Simulation summary

We ran PBE0-D3(BJ)//ωB97X-D3(BJ) on the gas-phase reaction Hf(CH3O)3Cp + C6H5OH → Hf(OC6H5)(CH3O)3 + CpH (second reactant: a molecular model of a phenolic hydroxyl; surface modeled: an oxidised carbon mask, or a resist) (remark: not checked against measurements; part of the path wasn't followed, so the barrier may be higher) and found that its enthalpy barrier at 298 K with respect to the free reactants on the singlet potential energy surface is 45.1 kJ/mol.

When the reaction Si(OH)(OtBu)3 → Si(OtBu)3* + OH* (Si(OH)(OtBu)3 = tris(tert-butoxy)(hydroxy)silane) on clean W(110) surface (1.13 nm² supercell) is calculated with RPBE//r2SCAN+rVV10 (remark: r2SCAN+rVV10 missed its lab check on barriers; crowded by its periodic images; the saddle may be that of another motion), the apparent activation energy relative to the separated reactants is 1.56 eV and the largest barrier from any local minimum along the path is 0.14 eV.

We ran transition-state theory on rev-vdW-DF2//r2SCAN+rVV10 on GeH4 adsorbed on Si(100)-p(2×2) (bare surface, buckled dimers) (1.18 nm² supercell) (remark: this method missed its lab check on desorption) and found that its activation energy for molecular desorption from the Arrhenius equation at 250 °C is 0.34 eV, its 150 °C rate constant for desorption as the intact molecule, as log10(k/s⁻¹) is 10.8, its 250 °C rate constant for desorption as the intact molecule, as log10(k/s⁻¹) is 11.6, its 350 °C rate constant for desorption as the intact molecule, as log10(k/s⁻¹) is 12.1 and its 450 °C rate constant for desorption as the intact molecule, as log10(k/s⁻¹) is 12.4.

When a Cl atom (in Cl3Ti; bonded to Ti; Cl-Ti 2.22 Å) of reacted TiCl4 (split into Cl3Ti (on Al and O) and Cl (on Al)) on clean amorphous Al₂O₃ surface (0.90 nm⁻² coverage) is calculated with r2SCAN ΔSCF on r2SCAN+rVV10 geometries (remark: not checked against measurements; one small patch, and a learned potential made the glass; other products may be lower), the ΔBE(Cl 2p3/2) vs. Cl bonded to Ti in TiCl₄(g) is -1.17 eV, the ΔBE_initial(Cl 2p3/2) vs. Cl bonded to Ti in TiCl₄(g) is -0.26 eV and the Cl 2p3/2 BE shift due to final-state effects, referenced to Cl bound to Ti in TiCl₄ vapor is -0.91 eV.

When one H2 molecule in amorphous-phase ZrO₂ (bottleneck of one cell, ring = 4 Zr + 4 O, d(bottleneck center–nearest atom) = 0.8 Å in the unperturbed host, guest–host d_min = 1.92 Å for H···O) is calculated with r2SCAN+rVV10 (remark: a learned potential made the glass; bonds of the glass change; for the intact gas, which may also react with the glass), the hop length is 5.0 Å, the largest net atomic displacement in the glass network on barrier crossing is 3.2 Å, the single-hop migration barrier from the shallower site (coarser settings) is 0.84 eV and the E_TS − E(deeper site) for that single hop at coarser settings is 1.98 eV.

When vacancies created by randomly removing Ta atoms in TaN (tantalum mononitride) (Fm3̄m, no. 225) (Ta-site fraction 24%, overall site fraction 12.0/100) is calculated with r2SCAN on PBEsol geometries (remark: the perfect host distorts too), the approx. Ta share of PDOS(E_F) is 83 % and the approx. N share of PDOS(E_F) is 17 %.

We ran B3LYP-D4/C-PCM on the second transition state of F⁻ attack on the SiO₂ model cluster Si(OH)₃-OSi(OSiH₃)₃ in aqueous solution (Si–O cleavage pathway) (3 further explicit waters, etchant at 1 mol/L, associative path; at this point: Si-O breaks) and found that its length of the Si–O bond to the leaving group is 2.287 Å and its imag. freq. (abs. value) is 156 cm-1.

When the [11̄0]-oriented step edge on the (110) face of NiAl (nickel monoaluminide) (Pm3̄m, no. 221) (single-height unreconstructed steps separated by 11.4 Å terraces on (4 4 1̄), edge termination ranked second in stability by PBEsol at the centre of the chemical potential window, lowest coordination number 7 on Ni, 0.5 Al atoms missing per period with respect to bulk and terraces, evaluated at the Al site having 11 neighbours out to 2.98 Å) is calculated with GGA-PBEsol, the displacement u_⊥ from the bulk lattice site (normal to the vicinal plane, positive outwards) is 0.16 Å and the mean bond strain with respect to the bulk crystal is 1.4 %.

We ran HSE06 ΔSCF on an O atom (bonded to 2 Si at 1.56 to 1.83 Å with an angle of 173°; 3.6 Å from the defect's centre; 3.5 Å into the amorphous SiO2 from the interface) at an O dangling bond (backed by one Si) (charge -1; 5.8 Å into the amorphous SiO2 from the interface) in a stack of SiO₂/Si(110) (remark: atoms' shifts narrowly missed their lab check; one small model of the interface; atoms move off their sites) and found that its O 1s core-electron binding energy shift (ΔCEBE), zeroed at the interior average of the amorphous SiO₂ film without the defect is -2.60 eV.

We ran r²SCAN on an O atom (bonded to 3 In and 1 Ga at 1.83 to 2.38 Å) in amorphous In-Ga-O with In:Ga = 3:1 (sample 2, generated by quenching, no defect introduced) (remark: such values missed their lab check; a learned potential made the glass) and found that its ¹⁷O quadrupole coupling constant (C_Q) is -2.55 MHz and its asymmetry parameter of the nuclear quadrupole interaction is 0.42.

We ran RPBE on r2SCAN geometries on substitutional W on the Mo site in MoSi₂ (molybdenum disilicide) (I4/mmm, no. 139) (remark: not checked against measurements; may not be converged with the cell's size) and found that its W impurity formation energy, referenced to bulk W and bulk Mo is 0.46 eV.

We ran PBEsol on rescaled r2SCAN geometries on hydrogen trapped by the aluminum vacancy in RhAl (rhodium aluminide) (Pm3̄m, no. 221) (H adjacent to 2 Rh and 1 Al, including the cost of creating the Al vacancy, relative to gas-phase H₂ and pure aluminum) (remark: not checked against measurements) and found that its solution energy E_sol excluding zero-point energy is 2.35 eV and its solution energy including r2SCAN zero-point energy is 2.38 eV.

When Rh(acac)2 adsorbed on Si-terminated MnP-type RhSi(011) (axes b < a < c) (acac: acetylacetonate) is calculated with optB88-vdW//rev-vdW-DF2 (remark: the same calculation in rev-vdW-DF2 missed its lab check), the ΔE_form (ref. Rh(s), CH₄(g), H₂O(g), H₂(g)) is 7.53 eV.

We ran LC-ωPBE-D3(BJ)/SMD//B3LYP-D4 with no outer waters on the aqueous conversion of [ScCl2(H2O)5]⁺ (pentagonal bipyramidal, singlet) to [ScCl2(H2O)4]⁺ (octahedral, singlet) (atom balance closed with H2O(liq)) (remark: not checked against measurements) and found that its standard Gibbs free energy change at 25 °C is -22.9 kJ/mol.

We ran HSE06//r2SCAN+rVV10 on the removal of one surface atom as H2O(g) on hydroxylated m-HfO₂(001) (7.6 bridging OH/nm²) after adsorption of 0.9 HF/nm² (1.05 nm² surface cell) (remark: not checked against measurements; an upper bound) and found that its removal energy at the easiest site found, with any ligands taken from the surface is 1.16 eV.

We ran binary-encounter-Bethe (BEB) theory on Hartree-Fock orbitals with an ωB97M-V threshold on gaseous WOCl2 (name: dichlorooxotungsten) (remark: not checked against measurements; Hartree-Fock's electronic state may differ from DFT's; a ground state's spin is unsure) and found that its maximum of the total ionization cross section σ_ion(E) for electron collisions is 11.1 Å² and its electron energy at the ionization cross section maximum is 78 eV.

When the (111) intrinsic stacking fault in a random fcc Cu₀.₇₅Au₀.₂₅ alloy (without solute segregation) is calculated with RPBE on r2SCAN geometries (remark: the same calculation in r2SCAN missed its lab check), the SFE is 36.9 mJ/m².

We ran HSE06 on r2SCAN geometries on an O atom (bonded to 2 Ga and 1 Zn at 1.84 to 2.02 Å) in amorphous Ga-Zn-O with Ga:Zn = 2:1 (sample 1, generated by quenching, no defect introduced) (remark: such values missed their lab check; a learned potential made the glass) and found that its ¹⁷O quadrupole coupling constant (C_Q) is 5.19 MHz.

When self-trapped holes (a peroxide at charge +2) in amorphous In-Ga-Zn oxide (In:Ga:Zn = 4:1:1) (on atoms within a few Å of an O site at the top of the valence band, originally bonded to Zn at 1.92 Å, Zn at 1.92 Å, In at 2.04 Å) is calculated with DD-PBE0 (remark: a learned potential made the glass; not checked against measurements, and a related check on crystals missed; a single hole may be bound too weakly; one site in one model; includes a lasting rearrangement of the glass), the E_CBM - E(2+/+) is 1.18 eV, the E_CBM - E(+/0) is 2.01 eV, the E(2+/+) - E_VBM is 1.94 eV and the E(+/0) - E_VBM is 1.11 eV.

When the gas-phase reaction Hf(N(CH3)2)4 + Si(NH2)4 → Hf(NHSi(NH2)3)(N(CH3)2)3 + HN(CH3)2 (second reactant: a molecular model of an amino group; surface modeled: silicon nitride) is calculated with transition-state theory with Eckart tunneling on r2SCAN-D4//ωB97X-D3(BJ) (remark: not checked against measurements; another of the model's groups binds in the highest saddle, which may lie too low; overstated, as the saddle lies below the reactants), the log10 of the high-pressure-limit rate constant (cm³ molecule⁻¹ s⁻¹) at 100 °C is -13.1, the log10 of the high-pressure-limit rate constant (cm³ molecule⁻¹ s⁻¹) at 200 °C is -13.8, the log10 of the high-pressure-limit rate constant (cm³ molecule⁻¹ s⁻¹) at 300 °C is -14.2 and the log10 of the high-pressure-limit rate constant (cm³ molecule⁻¹ s⁻¹) at 400 °C is -14.5.

When the etch step (*O)3Si(NH2) + HCl(g) → (*O)3SiCl + NH3(g) (HCl replacing NH2) on α-cristobalite SiO₂(101) slab terminated by 4.9 single Si–OH groups per nm² of surface (1.63 nm² surface cell) is calculated with rev-vdW-DF2//r2SCAN+rVV10 (remark: not checked against measurements), the reaction energy from separated reactants to separated products is -0.16 eV, the E(adsorbed products) − E(separated reactants) is -0.37 eV and the desorption energy of the gas-phase product is 0.21 eV.

When NH₂ on an otherwise clean Cu(100) surface (associative (non-dissociative) adsorption at 0.99 nm⁻²) is calculated with RPBE (remark: the same calculation in r2SCAN+rVV10 missed its lab check), the E_ad (negative values indicate attraction to the surface) is -2.29 eV.

When substitutional I on the S site in 2H-tungsten disulphide (P6₃/mmc, no. 194) is calculated with HSE (remark: this method missed its lab check on levels), the free-to-bound emission linewidth at 300 K (hole capture in charge state 0) is 0.19 eV.

When zinc blende Al₀.₆₇Sc₀.₃₃N doped with 8.33% Y on the cation sites (zero external stress, random alloy modelled by one Al₂₈Sc₁₆Y₄N₄₈ SQS) is calculated with r2SCAN+rVV10, the effective coordination number of Al is 4.0, the average first-shell bond length of Al is 1.920 Å, the effective coordination number of Sc is 4.0, the average first-shell bond length of Sc is 2.081 Å, the effective coordination number of Y is 4.0 and the average first-shell bond length of Y is 2.207 Å.